Calculated properties

* orthorhombic ordered W0.5Mo0.5Se2 (Pmmn, orthorhombic), atomically thin sheet, 2 layers: DFT (LDA) E_vac − E_CBM 4.2 eV
* tetragonal ordered MgS0.5Se0.5 (P4/mmm, tetragonal), (110) slab, 13.3 Å film: DFT-PBEsol E_vac − E_CBM 3.2 eV
* TiSiO4 (Cmmm), (010) surface, 6.4 Å film: DFT-PBE E_vac − E_CBM 6.2 eV
* trigonal SnGe2SeTe2 (P3m1, trigonal), (11-20) slab, 4.1 Å film: DFT (LDA) E_vac − E_CBM 4.2 eV
* rhombohedral ordered CdI1.5Cl0.5 (R-3m, rhombohedral), atomically thin sheet, 2 layers: HSE06@PBE E_vac − E_CBM 3.9 eV
* LiAlO2 (P41212), (001) surface, 4.7 Å film: DFT-PBE E_vac − E_CBM 2.6 eV
* rhombohedral GaAlO3 (R-3, rhombohedral), (0001) slab, 8.9 Å film: HSE06@PBE E_vac − E_CBM 2.7 eV
* periclase (magnesia), (110) slab, 10.5 Å film: HSE03 E_vac − E_CBM 2.4 eV; vs measured: MgO (Fm-3m): electron affinity 1.2 eV
* rhombohedral cadmium(II) chloride (CdCl2) (R-3m, rhombohedral), atomically thin sheet, 1 layer: PBE+D4 E_vac − E_CBM 4.1 eV
* rhombohedral HgZrS3 (R-3c, rhombohedral), (11-20) slab, 13.2 Å film: DFT-PBEsol E_vac − E_CBM 5.3 eV
* α-lead(IV) oxide (Pbcn, orthorhombic), (100) slab, 5.1 Å film: DFT-HSE06 E_vac − E_CBM 6.8 eV
* monoclinic SnGeS2Se2 (Pm, monoclinic), atomically thin sheet, 1 layer: LDA+SOC (remark: doubtful) E_vac − E_CBM 6.0 eV
* monoclinic ordered GeSe0.5Te0.5 (Cm, monoclinic), (010) slab, 6.1 Å film: DFT-HSE06 E_vac − E_CBM 4.2 eV
* rhombohedral SnHfO3 (R-3, rhombohedral), atomically thin sheet, 1 layer: DFT-PBEsol E_vac − E_CBM 1.9 eV
* orthorhombic Li2TaNbO6 (Amm2, orthorhombic), (010) slab, 9.8 Å film: DFT-PBEsol E_vac − E_CBM 4.5 eV
* ordered Mg0.8Zn0.2O, thin film exposing the (100) face, about 9 Å thick ({211} on the underlying cubic axes): LAK E_vac − E_CBM 4.2 eV
* B1 rubidium bromide, (001) slab, 10.2 Å film: DFT-PBE E_vac − E_CBM 1.6 eV
* orthorhombic AlBN2 (Pmc2_1, orthorhombic), (010) slab, 10.0 Å film: DFT (LDA) E_vac − E_CBM 3.4 eV
* cubic aluminium nitride (F-43m, cubic), (110) slab, 9.3 Å film: DFT-HSE06 E_vac − E_CBM 2.6 eV; vs measured: AlN (phase not stated): electron affinity 1.9 eV (clean surface, approximate)
* tetragonal ordered Sn0.5Ge0.5O2 (I4_1md, tetragonal), (110) slab, 9.2 Å film: DFT (LDA) E_vac − E_CBM 6.7 eV
* monoclinic Mo3S4SeTe (Cm, monoclinic), atomically thin sheet, 3 layers: r2SCAN+D3(BJ) (remark: doubtful) E_vac − E_CBM 3.9 eV
* boron nitride (BN), thin film exposing the (110) face, about 9 Å thick: DFT-PBEsol E_vac − E_CBM 4.5 eV
* BAs (Fmm2), sheet, 3 layers: DFT-PBE E_vac − E_CBM 4.3 eV
* Zr2N2O (Pnma), (001) surface, 16.8 Å film: WC E_vac − E_CBM 4.0 eV